{"compound": "amorphous phase of In-Ga-Zn-O with 1:3:2 cation stoichiometry", "system": "O atom (bonded to 1 In, 1 Ga and 2 Zn; 2.70 Å from the defect) at interstitial H (charge -1; as H on metal; nearest metals Zn at 1.9 Å, In at 1.9 Å, Ga at 2.6 Å, In at 2.8 Å and Zn at 2.8 Å)", "method": "DFT (r2SCAN)", "remark": "not checked against measurements; a learned potential made the glass; usually not the lowest form at this charge; includes a lasting rearrangement of the glass; without the cell's charged background, about 0.2 eV higher per unit of positive charge; with the core hole its sign may differ", "initial-state chemical shift of the O 1s binding energy from its mean in the defect-free film [eV]": 0.04, "initial-state O 1s core-level binding energy shift relative to the same atom in the defect-free structure [eV]": -0.10}
{"compound": "gas-phase dissociative ionization e⁻ + Mg(iPr-amd) → Mg⁺ + iPr-amd + 2 e⁻", "system": "iPr-amd: N,N'-diisopropylacetamidinato", "method": "ωB97M-V//ωB97X-D3(BJ)", "remark": "not checked against measurements", "thermochemical threshold Eth(0 K) [eV]": 9.97}
{"compound": "gas-phase reaction GaCl2(NHEt) → GaHCl2 + HN=CHMe", "method": "transition-state theory on ωB97M-V//PBE0-D3(BJ)", "remark": "not checked against measurements", "log10[k∞(200 °C)/s⁻¹]": -5.5, "log10[k∞(300 °C)/s⁻¹]": -2.3, "log10[k∞(400 °C)/s⁻¹]": 0.0}
{"compound": "CH3O* → HCHO* + H* on Ru(0001)", "method": "rev-vdW-DF2", "remark": "not checked against measurements", "reaction energy E_rxn, non-interacting separate adsorbates [eV]": -0.02}
{"compound": "dissociation of adsorbed cyclo[C(CH2CH3)(SiCl)CHCHCHCH] into adsorbed EtCp and SiCl on the Si-terminated IrSi(011) surface (lattice parameters b < a < c)", "method": "harmonic transition-state theory on RPBE//rev-vdW-DF2", "log10 of the rate constant of the forward reaction in s⁻¹ at 200 °C": 8.9, "log10 of the rate constant of the forward reaction in s⁻¹ at 300 °C": 9.7, "log10 of the rate constant of the forward reaction in s⁻¹ at 400 °C": 10.2, "log10 of the reverse rate constant in s⁻¹ at 300 °C, per site at unit coverages": 5.4}
{"compound": "CsCl-type RuAl Σ3 (112)[1-10] symmetric tilt boundary with S replacing Al", "system": "4.59 solute atoms per nm²", "method": "LAK + Landauer transport", "remark": "the same calculation in r2SCAN missed its lab check on pure metals' clean boundaries; may not be converged", "excess specific resistance relative to the clean boundary [fΩ m²]": 0.286, "areal resistance [fΩ m²]": 0.983, "1 − T̄ (T̄ = mean electron transmission probability) [%]": 57.3, "areal Landauer conductance [×10¹⁵ S/m²]": 0.5828}
{"compound": "gas-phase reaction AlH2(NHMe) → AlH + MeNH2", "method": "transition-state theory on ωB97M-V//PBE0-D3(BJ)", "remark": "not checked against measurements; the program warned about an electronic state", "log10[k∞(200 °C)/s⁻¹]": -18.4, "log10[k∞(300 °C)/s⁻¹]": -12.8, "log10[k∞(400 °C)/s⁻¹]": -8.9}
{"compound": "low-density a-InGaZnO4 model with ρ = 5.53 g·cm⁻³", "system": "O atom (bonded to 1 In, 1 Ga and 2 Zn; 2.44 Å from the defect) at an O vacancy holding two H (charge 0; as two H on metals; the missing O was bonded to 2 In, 1 Ga and 1 Zn; nearest metals Ga at 1.7 Å, Zn at 2.1 Å, In at 2.5 Å, In at 2.8 Å and Ga at 2.9 Å)", "method": "HSE06 on r²SCAN geometries", "remark": "such values missed their lab check; a learned potential made the glass", "C_Q (e²qQ/h) of ¹⁷O [MHz]": -3.27}
{"compound": "cubic diamond (carbon)", "system": "diffusion of interstitial Hf, path: the lowest for long-range travel, charge 0", "method": "hybrid DFT (HSE06)", "barrier height for migration [eV]": 3.43}
{"compound": "wolfram", "space_group": "Im-3m", "system": "in shear on (110) along [1-10], other stresses relaxed", "method": "DFT (r2SCAN)", "volume strain εV under 17.5% applied shear strain [%]": 1.1, "volume strain εV under 19.2% applied shear strain [%]": 1.3, "volume strain εV under 21% applied shear strain [%]": 1.5}
{"compound": "As occupying an interfacial Si site in the coincidence-matched Si-terminated CoSi2(111)/β-Si3N4(0001) heterostructure", "system": "substituting on the most open Si site, one solute atom per 0.49 nm², matched at 4:1 surface cells, rotated by 0°, Si3N4 strained by -1.2% and -1.2%", "method": "DFT (r2SCAN)", "remark": "not checked against measurements; an idealized interface, with no sites tried inside the Si3N4", "impurity segregation energy with respect to a substitutional lattice site in bulk CoSi2 (negative if bound) [eV]": -0.11}
{"compound": "pair of neutral B and W atoms in vacuum", "system": "lowest electronic state found, relative to the separate atoms", "method": "scalar-relativistic r²SCAN", "remark": "not checked against measurements; lacks spin-orbit coupling, which matters here", "V(r = 1.3 Å) [eV]": 6.714, "V(r = 1.4 Å) [eV]": 2.569, "V(r = 1.5 Å) [eV]": -0.001, "V(r = 1.6 Å) [eV]": -1.546, "V(r = 1.8 Å) [eV]": -2.775}
{"compound": "YBi2Cu2O4Se2", "space_group": "I4/mmm", "system": "r2SCAN structure", "method": "r²SCAN + Boltzmann transport with a constant mean free path", "remark": "this method missed its lab check; so anisotropic that a polycrystal's value can lie far from the mean; numerically unsure, as it hardly conducts in one direction", "weak-field ordinary Hall coefficient at 295 K with the magnetic field along the a axis [×10⁻¹⁰ m³/C]": -10.2, "295 K low-field ordinary Hall coefficient (B along c, electrons negative, holes positive) [×10⁻¹⁰ m³/C]": 10.1, "ordinary Hall effect (OHE) coefficient averaged over orientations at 295 K (weak field, negative for electrons) [×10⁻¹⁰ m³/C]": -3.42}
{"compound": "bare Cu(111) versus amorphous SiO2 with 4.1 OH per nm²", "system": "initial uptake of HfCl4 after the inhibitor pyrrole (100 Pa; a full layer wherever it stays), precursor at 10 Pa", "method": "transition-state theory on r²SCAN+rVV10 (no better than guessing on published processes)", "remark": "this method missed its lab check on sticking probabilities; first steps on ideal surfaces, not a film's selectivity; one patch of a glass that a learned potential made; the slab has a lower form; this approach missed its lab check on selectivity; uptake on Cu(111) is rough; uptake on SiO2 is rough", "log10 uptake rate on Cu(111) minus log10 uptake rate on SiO2 at 150 °C": 0.0, "log10 uptake rate on Cu(111) minus log10 uptake rate on SiO2 at 250 °C": 0.0, "log10 uptake rate on Cu(111) minus log10 uptake rate on SiO2 at 350 °C": 0.0}
{"compound": "tetragonal zirconium oxide", "system": "Cr_i, with the pure elements as reservoirs", "method": "hybrid DFT (HSE06)", "remark": "a lower state may be missing; a hybrid suits this metal reservoir poorly; not checked against measurements", "E_form (EF at midgap) [eV]": -0.05, "lowest-formation-energy charge state at midgap [e]": 3, "defect formation energy of the +4 charge state for EF at the valence band edge [eV]": -10.12, "defect formation energy of the +3 charge state for EF at the valence band edge [eV]": -8.66, "defect formation energy of the +2 charge state for EF at the valence band edge [eV]": -4.77, "defect formation energy of the +1 charge state for EF at the valence band edge [eV]": -0.53}
{"compound": "TiI4* ⟶ TiI3* + I* at the Al-terminated (110) facet of γ-phase TiAl", "method": "RPBE//rev-vdW-DF2", "remark": "may include the slab's own magnetism; DFT didn't follow the whole path", "energy of the activated complex relative to the reactant in the gas phase [eV]": 0.05}
{"compound": "gaseous AlMe2(CH2Ph)", "system": "name: (benzyl)dimethylaluminium", "method": "PBE0-D3(BJ)//ωB97X-D3(BJ)", "remark": "not checked against measurements", "adiabatic electron affinity [eV]": 0.30, "anion vertical electron detachment energy (VEDE) [eV]": 1.01}
{"compound": "amorphous HfO2 with 6.7 F/nm²", "system": "reaction Hf* + F* + HCOOH(g) → Hf(HCOO)* + HF(g) at a top Hf atom (originally bonded to 5 F and 1 O), 1.19 nm² cell", "method": "HSE06-D3(BJ)//r²SCAN+rVV10", "remark": "not checked against measurements; one patch of a glass that a learned potential made; the surface is metastable, as it has a lower form", "energy of reaction for ligand uptake [eV]": -0.22}
{"compound": "dried amorphous SiO2, with strained, exposed Si and 1.4 free OH per nm²", "system": "reaction [C4H9S]* + HfCl4 → Cl* + [C4H9S]HfCl3 at a full inhibitor layer of butanethiol (bound by BuSH → C4H9S* + H*; 0.7 per nm²), 1.45 nm² cell, gas at 10 Pa", "method": "transition-state theory on optB88-vdW//r²SCAN+rVV10", "remark": "not checked against measurements; one patch of a glass that a learned potential made; the slab has a lower form; with estimated vibrations", "log k (base 10, k in s⁻¹) for the surface reaction from the adsorbed state at 250 °C": -2.2}
{"compound": "reaction GeHFCl(g) + e⁻ → GeHCl⁺(g) + F⁻(g) + e⁻", "method": "ωB97M-V//ωB97X-D3(BJ)", "remark": "not checked against measurements", "thermochemical threshold Eth(0 K) [eV]": 9.79}
{"compound": "pair of neutral Sr and I atoms in vacuum", "system": "lowest electronic state found, the interaction energy over the bare nuclei's repulsion", "method": "scalar-relativistic r²SCAN", "remark": "not checked against measurements", "screening function Φ(R = 0.8 Å)": 0.0169, "screening function Φ(R = 0.9 Å)": 0.0121, "screening function Φ(R = 1 Å)": 0.00898, "screening function Φ(R = 1.1 Å)": 0.00681, "screening function Φ(R = 1.2 Å)": 0.00518, "screening function Φ(R = 1.3 Å)": 0.00394}
{"compound": "P-4m2 phase of Si3Ge with arsenic substituted for 2.08% of its silicon atoms (7.5×10²⁰ dopants per cm³)", "system": "ordered alloy, periodic array of neutral dopants, site beside 2 Si and 2 Ge, at the undoped r2SCAN lattice, site symmetry mm2, no spin-orbit coupling", "method": "LAK on r²SCAN geometries", "remark": "not checked against measurements; another form is close in energy, and other methods may prefer it; the sampled k-points may miss some valleys", "εF − εc for the undoped host with a jellium background at matched electron concentration [eV]": 0.359}
{"compound": "a 6-atom Au cluster on bare θ-TaN(0001), ending in Ta", "system": "lowest flat-lying form", "method": "DFT (PBEsol)", "shortest intracluster Au–Au distance [angstrom]": 2.93, "shortest distance to a surface Ta atom [angstrom]": 2.69, "overall charge state of the cluster from Bader charge analysis [e]": -3.53, "ms of the cluster (Hirshfeld, net) [μB]": 0.0, "adhesion energy relative to the free cluster frozen in its supported geometry (positive = bound) [eV]": 16.39}
{"compound": "rutile stannic oxide", "system": "averaged over directions", "method": "PBEsol (partly with r²SCAN force constants) + Boltzmann transport (3- and 4-phonon and isotope scattering)", "remark": "not checked against measurements", "LTC at 300 K with a 20 nm boundary MFP [W m⁻¹ K⁻¹]": 10.9, "LTC at 300 K with a 100 nm boundary MFP [W m⁻¹ K⁻¹]": 20.7, "LTC at 300 K with a 1000 nm boundary MFP [W m⁻¹ K⁻¹]": 31.7}
{"compound": "aqueous [Zr(C2O4)2(H2O)4]", "system": "square antiprismatic, singlet, ligand bound by 4 carboxyl O; ligand, in any protonation state: oxalate", "method": "B3LYP-D4/C-PCM with no outer waters", "minimum Zr–O_carboxyl bond distance [angstrom]": 2.138, "longest Zr–O(carboxyl) bond length [angstrom]": 2.175, "shortest Zr–O(water) distance [angstrom]": 2.290, "maximum Zr–O distance to coordinated water [angstrom]": 2.303}
{"compound": "amorphous phase of In-Ga-Zn-O with 10:1:1 cation stoichiometry", "system": "O atom (bonded to 2 In and 1 Ga; 1.91 Å from the defect) at interstitial H (charge +1; as a hydroxyl; nearest metals In at 2.5 Å, In at 2.7 Å, Ga at 2.7 Å, In at 2.8 Å and In at 2.9 Å)", "method": "LAK on r²SCAN geometries", "remark": "such values missed their lab check; a learned potential made the glass; includes a lasting rearrangement of the glass", "C_Q (e²qQ/h) of ¹⁷O [MHz]": 4.58}
{"compound": "3C-carborundum", "system": "Cu_C", "method": "DFT (r2SCAN)", "remark": "this charge state isn't settled", "Bader charge on Cu for defect charge state q = +1 [e]": -1.26, "Bader charge on Cu for defect charge state q = 0 [e]": -1.52}
{"compound": "a-In-Zn-O (cation ratio In:Zn = 1:1)", "system": "Zn atom (bonded to 4 O; 3.48 Å from the defect) at an O vacancy holding two H (charge 0; as two H on metals; the missing O was bonded to 4 In; nearest metals In at 2.1 Å, In at 2.1 Å, In at 2.3 Å, In at 2.5 Å and In at 3.5 Å)", "method": "DFT (r2SCAN)", "remark": "such values missed their lab check; a learned potential made the glass; includes a lasting rearrangement of the glass", "zinc-67 quadrupolar coupling C_Q [MHz]": 19.8, "asymmetry parameter η of the electric field gradient tensor": 0.82}
{"compound": "aqueous [Cu(C2H2N3)2]⁻", "system": "linear, singlet, ligand bound by 2 ring N; ligand, in any protonation state: 1,2,4-triazole", "method": "B3LYP-D4/C-PCM with no outer waters", "distance from the Cu center to the ligand's coordinated ring nitrogen [angstrom]": 1.880}
{"compound": "zinc-blende ZnS(110), with one H2S for each top Zn, a third of them split into SH and H", "system": "surface S atom (bonded to Zn, and to Mo of the adsorbate; accepting 2 H bonds from S; 0.2 Å below the adsorbate-free surface's top heavy atom) beside the adsorbed product of the step S-H* + MoO2Cl2 → S-MoO2Cl* + HCl, coverage 0.82 per nm²", "method": "r²SCAN+rVV10", "remark": "the surface is metastable, as it has a lower form; the product may have lower forms", "length of the S–Zn bond [angstrom]": 2.34, "S–Mo(ads) bond length [angstrom]": 2.25, "minimum H···A hydrogen-bond distance with this atom as acceptor A and S as donor [angstrom]": 2.47}
{"compound": "amorphous Al2O3 with 7.2 OH/nm²", "system": "tricarbonyl(cycloheptatriene)molybdenum adsorbed on a full inhibitor layer of acetic acid (bound by AcOH + OH* → C2H3O2* + H2O; 5.4 per nm²), less one molecule per cell,, 1.11 nm² cell, gas at 10 Pa", "method": "transition-state theory on r²SCAN+rVV10", "remark": "not checked against measurements; one patch of a glass that a learned potential made; the reference layer relaxed to a lower form; the slab has a lower form; with estimated vibrations", "lg θeq for molecular adsorption at 250 °C, with no reactions considered": -6.5}
{"compound": "amorphous phase of In-Ga-Zn-O with 3:1:2 cation stoichiometry", "system": "Zn atom (bonded to 4 O at 1.91 to 2.00 Å) (the lower in coupling of 2 such), defect-free, quenched sample 1", "method": "LAK on r²SCAN geometries", "remark": "such values missed their lab check; a learned potential made the glass", "zinc-67 quadrupolar coupling C_Q [MHz]": 14.6}